compound  symmetry  system  theory  remark  result
one H2 molecule on free-standing monolayer 1H-WSe2 with two Se vacancies, one in each face and as close as they can be  -  dissociated and chemisorbed  r2SCAN+rVV10  one such state, which may not be the lowest  center-of-mass distance from the midplane of the sheet 0.00 Å; in-plane radial distance r of the center of mass from the defect center 0.03 Å; Bader charge of the molecule's atoms together -0.82 e; minimum distance between H of the molecule and W of the sheet 1.98 Å; H-H distance between the molecule's formerly bonded atoms 1.993 Å; maximum atomic displacement Δr_max within the membrane 0.21 Å
a-In–Ga–Zn–O with cation ratio In:Ga:Zn = 4:2:3  -  Zn atom (bonded to 3 O; to 4 O without the defect; 1.86 Å from the defect) at an O vacancy (charge 0; the missing O was bonded to 1 In, 1 Ga and 1 Zn; nearest metals In at 1.4 Å, Zn at 1.9 Å, Zn at 2.7 Å, Ga at 3.1 Å and In at 3.4 Å)  LAK on r2SCAN geometries  such values missed their lab check; a learned potential made the glass; the sign means little, as η is near 1  electric quadrupole interaction constant C_Q(⁶⁷Zn) 18.3 MHz
o-hafnia  Pca2_1  Al-vacancy pair (Al_Hf–V_O), most stable geometry for each charge state  DD-r2SCAN  the supercell may bias an open shell's anisotropy; not checked against measurements  biaxial strain coefficient of the formation energy, (001) plane, tensile strain positive, charge state q = 0 87 meV/%; strain coefficient of the formation energy for uniaxial stress along [100], tension positive, charge state q = 0 8 meV/%
ZrCp(NMe2)3 adsorbed on bare AlN(10-10)  -  coverage 0.59 per nm², reacted: split into ZrC9H17N2 (on Al and N) and C2H6N (on Al), 1 Zr-N bond opened  RPBE-D3//r2SCAN+rVV10  not checked against measurements; other products may be lower  reaction energy for chemisorption from the gas, with reaction at the surface (negative = exothermic) -4.82 eV
trigonal HfCu2P2  P-3m1  r2SCAN-optimized geometry  DFT-r2SCAN  -  G/A (ballistic) across (0001) 0.186 ×10¹⁵ S/m²; G/A (ballistic) across (10-10) 0.147 ×10¹⁵ S/m²; G/A (ballistic) across (11-20) 0.143 ×10¹⁵ S/m²; G/A (ballistic) across (10-11) 0.154 ×10¹⁵ S/m²
Si(100)-(2×1), with one H on each dimer atom  -  reaction HfCp(OMe)3 → Hf(C5H5)(OMe)2* + OMe* (opening one of the surface's Si-Si bonds; HfCp(OMe)3 = (cyclopentadienyl)trimethoxohafnium), 1.18 nm² cell  r2SCAN+rVV10  not checked against measurements  energy change of reaction from isolated reactants to adsorbed products 1.13 eV
Ru(0001) (clean surface)  -  reaction Ru(chd)(CO)3 → C9H7O3Ru* + H* (by C-H scission; Ru(chd)(CO)3 = tricarbonyl(1,3-cyclohexadiene)ruthenium) at a full inhibitor layer of butanal (bound by butanal → C4H7O* + ½ H2; 3.8 per nm²), less one molecule per cell,, A = 1.57 nm² per cell  optB88-vdW//r2SCAN+rVV10  not checked against measurements; an unconfirmed saddle; the inhibitors move aside, over an unknown barrier  energy of the transition state with respect to the separated reactants 0.00 eV; surface reaction barrier starting from the adsorbed state 0.88 eV; ΔE_TS, inhibited minus uninhibited surface, each at its best site 2.14 eV
Si2Cl6 adsorbate on β-phase Si3N4(0001) with 6.0 F and 6.0 NH per nm²  -  molecular adsorption, coverage 0.67 nm⁻²  r2SCAN+rVV10  -  net Bader charge of the adsorbate 0.04 e; adsorption-induced vacuum level shift -0.03 eV
hexagonal gallium nitride  -  F-Li pair (F_N–Li_Ga), most stable geometry for each charge state  DD-r2SCAN  not checked against measurements  Ω_rel for q = +1 with E_F at the valence-band maximum 5.6 Å³; relaxation volume (charge state +1, electron reservoir at the CBM) 11.7 Å³; dΔE_f/dε for (001) in-plane biaxial strain (positive in tension), q = +1, ε_F = 0 at the VBM -176 meV/%; rate of change of the formation energy with uniaxial-stress tensile strain along [100], q = +1, Fermi energy at the valence band edge, lowest value over orientations -66 meV/%; formation energy change per unit tensile strain under [100] uniaxial stress, highest value over orientations, q = +1, E_F at the valence band maximum -56 meV/%
reactant complex of the gas-phase ligand exchange Ru(Me-amd)2(CO)2 + BH3 → RuH(Me-amd)(CO)2 + BH2N(C(CH3)(NCH3))(CH3)  -  singlet; Me-amd: N,N'-dimethylacetamidinate  PBE0-D3(BJ)//ωB97X-D3(BJ)  not checked against measurements  H_rel (298 K, separated reactants as zero) -129.0 kJ/mol
hydrogenation of the surface acac ligand to Hacac* by N2H4*, leaving NH2NH*, on Ni(111)  -  Hacac: acetylacetone (enol), acac: acetylacetonate  harmonic transition-state theory on RPBE//rev-vdW-DF2  -  log10 of the forward rate constant in s⁻¹ at 200 °C, per site at unit coverages 7.5; log10 of the forward rate constant in s⁻¹ at 300 °C, per site at unit coverages 8.4; log10 of the forward rate constant in s⁻¹ at 400 °C, per site at unit coverages 8.9; log10 of the reverse rate coefficient in s⁻¹ per surface site at 300 °C, for unit coverages of the reacting species 7.6
clean Si(001)-2×1, with one Ge atom just under the site  -  reaction Si2H6(g) → Si2H5* + H* (dissociative adsorption) at the two atoms of one dimer (bare Si and bare Si), 2.36 nm² cell  rev-vdW-DF2//r2SCAN+rVV10  r2SCAN+rVV10 missed its lab check on barriers  barrier height referenced to the adsorbed state 0.24 eV; E_TS − E(separated reactants) -0.36 eV; activation energy of the reverse reaction 1.95 eV; overall activation energy, largest rise from any state to a later one 0.24 eV